RPBE on rescaled r2SCAN geometries predicts that C trapped at a vacancy of Al in Ni2Al3 (P-3m1) (the lowest of the inequivalent Al sites, C next to 4 Ni and 1 Al, including the vacancy's formation, C taken from CH4 with release of H2, removed Al referred to the pure element) (remark: not checked against measurements) has a solution energy (without zero-point energy) of 5.68 eV and a solution energy (with zero-point energy from r2SCAN) of 5.08 eV.
optB86b-vdW gives a 5-layer stack of WSe2 in AbA BcB CaC BcB CbC stacking (sites lettered from the bottom, anions in capitals) (remark: not checked against measurements) a mean electrostatic potential at layer 2's atoms minus layer 1's (from the bottom) of -41.1 mV, a mean electrostatic potential at layer 3's atoms minus layer 2's (from the bottom) of -49.0 mV, a mean electrostatic potential at layer 4's atoms minus layer 3's (from the bottom) of 48.0 mV and a mean electrostatic potential at layer 5's atoms minus layer 4's (from the bottom) of -8.2 mV.
r2SCAN+rVV10 predicts that ZrO2:Mg (Pca2₁, 3.12% cation-site substitution, 1.56% of O sites vacant for charge balance) (+1% biaxially strained (111) film, disorder represented by a single Zr31MgO63 SQS, concerted polarization flip via Pbcm as the oxygens pass between cations from one side of their plane to the other) (remark: not checked against measurements) has a switching barrier of 133.8 meV per formula unit, an energy of the reversed state relative to the start, with the dopants left in place of -0.5 meV per formula unit, a spontaneous polarization (half the charge switched along c) of 67.3 μC/cm² and a spontaneous polarization (normal to the film) of 38.8 μC/cm².
one-shot HSE06 on r2SCAN+rVV10 orbitals and geometries predicts that a Pbcn HfO2 (100) slab in vacuum (6 cation layers) (+3% biaxially strained bare slab, indexed to a 4.9 × 5.7 × 5.2 Å cell) (remark: this method missed its lab check; the k-mesh can miss a band edge) has an ionisation energy (from the bulk band edge, mean of both faces) of 8.83 eV.
RPBE//rev-vdW-DF2 gives the reaction SiCl2I2* → SiCl2I* + I* on Si-terminated tetragonal MoSi2(112) an energy of the transition state relative to the gas-phase reactant of 0.27 eV.
PBEsol ΔSCF on r2SCAN+rVV10 geometries gives a surface Ru atom (bonded to 6 Al and 4 Ru, and to Si of the adsorbate; 0.1 Å above the adsorbate-free surface's top heavy atom; one of 2 alike) beside intact adsorbed SiH2 on clean RuAl(110) surface (areal coverage of 1.00 per square nanometer) (remark: its lab check passed, but had no case like this; its calibration, in a metal, may not carry over; at best metastable, as a reacted form is lower) a core-level Ru 3d5/2 binding energy (from the Fermi level, calibrated to one measured line) of 278.79 eV.
scalar-relativistic Hartree-Fock gives an isolated pair of neutral C and Sb atoms (lowest electronic state found, head-on collision, by centre-of-mass energy) (remark: not checked against measurements) a distance of closest approach (at 1 eV) of 1.615 Å, a distance of closest approach (at 3 eV) of 1.527 Å, a distance of closest approach (at 10 eV) of 1.362 Å, a distance of closest approach (at 30 eV) of 1.153 Å, a distance of closest approach (at 100 eV) of 0.877 Å and a distance of closest approach (at 300 eV) of 0.644 Å.
rev-vdW-DF2 gives the reaction Al(EtCp)(CH3)* → Al(EtCp)* + CH3* on Al/Ir-terminated IrAl(110) (remark: close to its periodic image, so may depend on the cell's size; a lower path, on which other bonds change too, may exist; a much lower path may exist) a Al-C distance in the transition state (breaking bond) of 3.58 Å, a magnitude of the transition state's imaginary frequency (rigid slab) of 142 cm-1, a net Bader charge on the adsorbate in the transition state of 0.20 e and a zero-point correction to the forward barrier of -0.06 eV.
r2SCAN+rVV10//rev-vdW-DF2 gives CCHCH2CCCHCHC* → CCHCH2CC* + CHCHC* on Ru(0001) (remark: not checked against measurements) a reaction energy (each species adsorbed separately) of 0.05 eV.
transition-state theory on ωB97M-V//r2SCAN+rVV10 gives the reaction N-SiH2I* + NH3 → N-SiH2(NH2)* + HI (co-reactant's ligand exchange; following N-H* + SiH2I2 → N-SiH2I* + HI; the grafted Si is bonded to one NH of the surface) on β-Si3N4(0001) bearing 6.0 NH2 groups and 6.0 NH groups per nm² (1.50 nm² supercell) (remark: r2SCAN+rVV10 missed its lab check on barriers; the products lie above the transition state) a log10 of the rate of crossing the barrier in s⁻¹ (from the gas at 1 Torr, per free site, 100 °C) of -0.5, a log10 of the rate of crossing the barrier in s⁻¹ (from the gas at 1 Torr, per free site, 200 °C) of 0.0, a log10 of the rate of crossing the barrier in s⁻¹ (from the gas at 1 Torr, per free site, 300 °C) of 0.4, a log10 of the rate of crossing the barrier in s⁻¹ (from the gas at 1 Torr, per free site, 400 °C) of 0.6, a log10 of the rate constant of crossing the barrier in s⁻¹ (from the adsorbed state, 100 °C) of 5.5 and a log10 of the rate constant of crossing the barrier in s⁻¹ (from the adsorbed state, 200 °C) of 6.7.
PBEsol ΔSCF on r2SCAN+rVV10 geometries gives a C atom (in C6H6N; bonded to H and 2 C; one of 4 alike) of the adsorbed product of the step aniline → NHPh* + H* (aniline dissociates at a bond to H) on clean Cu(111) (areal coverage of 1.14 per square nanometer) (remark: its lab check passed, but had no case like this; the product may have lower forms) a core-level C 1s binding energy (from the Fermi level, calibrated to one measured line) of 284.19 eV.
rev-vdW-DF2 gives the band of the symmetric C-H stretch of CH3 bonded to N (2 modes per cell) at the reacting site after the step O-H* + SiMe2(NMe2)2 → O-SiMe2(NMe2)* + HNMe2 on α-cristobalite SiO2(101) with 4.9 single silanols per nm² (1.6 nm² cell) (remark: such values missed their lab check in r2SCAN+rVV10; the product may have lower forms) a harmonic wavenumber (intensity-weighted mean) of 2896 cm-1.
DFT-LDA predicts that LaLuO3 crystallized in a perovskite lattice (biaxially strained (001) film, ε = 0%, Pnma structure) (remark: not checked against measurements) has a strain energy relative to the stress-free cell of 0.0 meV per formula unit and a mean in-plane stress (positive if tensile) of 0.0 GPa.
ωB97M-V/SMD//B3LYP-D4 predicts that the fourth intermediate in the aqueous cleavage of the Si-N bond of Si(NH2)3-NH2 (a cluster model of silicon nitride) by H3PO4 (3 further explicit waters, etchant at 1 mol/L, associative path; at this point: adduct) has a Si-N Wiberg bond order (bond to the leaving group) of 0.47, an intrinsic atomic orbital charge on the central Si of 1.72 e and an intrinsic atomic orbital charge on the leaving N of -0.76 e.
PBEsol on r2SCAN geometries gives Mg on W's site in amorphous WN (mean over sites) (remark: not checked against measurements; a learned potential made the glass; only 2 sites gave a value; sites were chosen for an easy hop of the host's atom) a binding energy to a neighbouring W vacancy (positive if they attract) of 0.07 eV.
r2SCAN+rVV10 predicts that Pca21-phase ZrO2 with calcium on 3.12% of its cation sites, 1.56% of its O sites vacant to compensate and a further 3.12% vacant without compensation (at zero stress, single quasirandom Zr31CaO61 supercell without domain walls, tensor axes: 1 long axis, 3 along P (P = 0 in fluorite)) (remark: not checked against measurements) has an elastic constant C44 of 79 GPa, an elastic constant C55 of 77 GPa and an elastic constant C66 of 108 GPa.
ωB97M-V/SMD//B3LYP-D4 gives the aqueous cleavage of the Si-O bond of Si(OH)3-OB(OH)3⁻ (a cluster model of borosilicate glass) by water (associative pathway in pure water, 3 extra explicit H2O) (remark: this method missed its lab check; in ωB97M-V/SMD it lies below a neighboring minimum, so is no barrier from that side) a Gibbs energy of the first transition state relative to the separated reactants (Si-O forms and H transfer, 25 °C) of 68.1 kJ/mol.
rev-vdW-DF2 predicts that a 6-layer stack of H-MoTe2 in AbA BcB CaC AbA BcB CaC stacking (stacking listed bottom to top, anions in uppercase) (remark: not checked against measurements) has a mean electrostatic potential at layer 2's atoms minus layer 1's (from the bottom) of -47.7 mV, a mean electrostatic potential at layer 3's atoms minus layer 2's (from the bottom) of -58.7 mV, a mean electrostatic potential at layer 4's atoms minus layer 3's (from the bottom) of -58.6 mV, a mean electrostatic potential at layer 5's atoms minus layer 4's (from the bottom) of -58.7 mV and a mean electrostatic potential at layer 6's atoms minus layer 5's (from the bottom) of -65.7 mV.
r2SCAN meta-GGA gives a single Zn interstitial in low-density amorphous SiO2 (charge state q = +1, electron chemical potential at midgap, average over the cells' most stable sites) (remark: not checked against measurements; the glass is a bond-switching model) a solution energy (against bulk Zn) of 2.32 eV and a solution energy (against a free Zn atom) of 0.84 eV.
LAK on r2SCAN geometries predicts that an O atom (bonded to 2 Ga and 1 Zn at 1.85 to 1.93 Å) in a-InGaZnO4 (melt-quench model no. 4, without defects) (remark: such values missed their lab check; a learned potential made the glass) has a quadrupole coupling C_Q of ¹⁷O of 2.95 MHz.
PBE0-D3(BJ)//ωB97X-D3(BJ) gives the ionizing collision of an electron with a free AlF3(C2H4) molecule producing AlF2(C2H4) + F⁺ + 2e (remark: not checked against measurements) a thermochemical threshold energy at 0 K of 23.35 eV.
transition-state theory with Eckart tunneling on ωB97M-V//ωB97X-D3(BJ) predicts that the gas-phase silylation BCl3 + SiH4 → BCl2SiH3 + HCl (remark: not checked against measurements) has a log10 of the reaction probability per collision (100 °C, high-pressure limit) of -29.7, a log10 of the reaction probability per collision (200 °C, high-pressure limit) of -24.1, a log10 of the reaction probability per collision (300 °C, high-pressure limit) of -20.4 and a log10 of the reaction probability per collision (400 °C, high-pressure limit) of -17.7.
ωB97M-V//ωB97X-D3(BJ) predicts that the gas-phase dissociative ionization e⁻ + SiCl2(NEtMe) → SiCl(NEtMe)⁺ + Cl + 2 e⁻ (remark: not checked against measurements) has a thermochemical threshold energy at 0 K of 11.06 eV.
ωB97M-V//ωB97X-D3(BJ) predicts that gaseous OsO4 (name: osmium tetroxide) has a O 2p share of the orbital emptied by vertical ionization of 99 % and a root-mean-square radius of the orbital emptied by vertical ionization of 1.6 Å.